DFT results

- C6H8Br2HgN2 (P-1): r²SCAN+rVV10 mean Bader basin volume (N) 15.3 Å³, mean Bader basin volume (H) 6.5 Å³, mean Bader basin volume (Hg) 22.3 Å³, mean Bader basin volume (C) 9.4 Å³, mean Bader basin volume (Br) 35.9 Å³
- Sc3Zn2Ga3 (Cmcm): r2SCAN mean Bader basin volume (Sc) 12.5 Å³, mean Bader basin volume (Zn) 18.8 Å³, mean Bader basin volume (Ga) 22.9 Å³
- Mg5Ir6Si (Immm): r2SCAN mean Bader basin volume (Mg) 4.7 Å³, mean Bader basin volume (Ir) 23.1 Å³, mean Bader basin volume (Si) 9.2 Å³
- CoPtSb6 (C2/m): r²SCAN+rVV10 mean Bader basin volume (Co) 13.7 Å³, mean Bader basin volume (Pt) 23.3 Å³, mean Bader basin volume (Sb) 26.6 Å³
- C19H11Cl2CuN3OS2 (P-1): r²SCAN+rVV10 mean Bader basin volume (Cu) 11.2 Å³, mean Bader basin volume (C) 10.2 Å³, mean Bader basin volume (O) 14.3 Å³, mean Bader basin volume (N) 12.6 Å³, mean Bader basin volume (H) 6.0 Å³, mean Bader basin volume (S) 24.2 Å³
- Mg4AgGa (C2/m): r2SCAN mean Bader basin volume (Mg) 12.3 Å³, mean Bader basin volume (Ag) 35.1 Å³, mean Bader basin volume (Ga) 34.3 Å³
- Ca2YAg (P4mm): r2SCAN mean Bader basin volume (Ca) 25.1 Å³, mean Bader basin volume (Y) 38.7 Å³, mean Bader basin volume (Ag) 41.0 Å³
- Y3Mg3AgAl2 (P-62m): r2SCAN mean Bader basin volume (Y) 18.8 Å³, mean Bader basin volume (Mg) 8.9 Å³, mean Bader basin volume (Ag) 45.2 Å³, mean Bader basin volume (Al) 41.9 Å³